First-principles data

We ran r²SCAN on a neutral copper vacancy (next to 10 Cu and 2 Zn) in cubic intermetallic Cu₇Zn in Fm3̄m, No. 225 (32-atom supercell) and found that its mean outward shift of the defect site's first shell of neighbours is -0.029 Å and its largest shift of a host atom is 0.070 Å. When a neutral sulfur vacancy in monoclinic Sb₂OSSe in C2/m, No. 12 (30-atom supercell) is calculated with r²SCAN+D3(BJ), the mean outward shift of the defect site's first shell of neighbours is -0.196 Å and the largest shift of a host atom is 0.316 Å. When a neutral Sn-on-Te antisite in SrSnSeTe in Pmm2 (32-atom cell) is calculated with r²SCAN, the mean outward shift of the defect site's first shell of neighbours is -0.006 Å and the largest shift of a host atom is 0.179 Å. When a neutral germanium vacancy (site 1 of 3) in tetragonal La₂NiAu₃Ge₄ (lanthanum nickel gold germanide) in P4̄m2, No. 115 (30-atom supercell) is calculated with r²SCAN, the mean outward shift of the defect site's first shell of neighbours is -0.016 Å and the largest shift of a host atom is 0.102 Å. When a neutral Yb vacancy in YbAgO2 in R-3m (28-atom cell) is calculated with r²SCAN, the mean outward shift of the defect site's first shell of neighbours is 0.325 Å and the largest shift of a host atom is 0.329 Å. We ran GGA-PBEsol on a neutral In-on-Sb antisite (site 2 of 2) in In4AsSb3 in P-1 (32-atom cell) and found that its mean outward shift of the defect site's first shell of neighbours is 0.127 Å and its largest shift of a host atom is 0.200 Å. When a neutral fluorine vacancy in tetragonal MnBaPF in P4/nmm, No. 129 (32-atom supercell) is calculated with GGA-PBEsol, the mean outward shift of the defect site's first shell of neighbours is -0.034 Å and the largest shift of a host atom is 0.197 Å. We ran r²SCAN on a neutral Ti-on-Al antisite in Ti2IrRhNi2Al2 in P-4m2 (32-atom cell) and found that its mean outward shift of the defect site's first shell of neighbours is -0.004 Å and its largest shift of a host atom is 0.082 Å. When a neutral zinc vacancy in trigonal Mg₃Cd₂ZnS₆ (magnesium cadmium zinc sulfide) in P3m1, No. 156 (48-atom supercell) is calculated with r²SCAN, the mean outward shift of the defect site's first shell of neighbours is 0.059 Å and the largest shift of a host atom is 0.247 Å. We ran r²SCAN on a neutral tin-on-indium antisite (site 1 of 4) in orthorhombic intermetallic Au₅Ag₃In₆Sn₂ in Pmm2, No. 25 (32-atom supercell) and found that its mean outward shift of the defect site's first shell of neighbours is 0.067 Å and its largest shift of a host atom is 0.311 Å. When a neutral arsenic-on-indium antisite (site 3 of 5) in trigonal AlIn₅N₅As in P3m1, No. 156 (36-atom supercell) is calculated with r²SCAN, the mean outward shift of the defect site's first shell of neighbours is -0.022 Å and the largest shift of a host atom is 0.095 Å. We ran r²SCAN on a neutral P vacancy in CaPtP in P-3m1 (54-atom cell) and found that its mean outward shift of the defect site's first shell of neighbours is -0.673 Å and its largest shift of a host atom is 0.673 Å.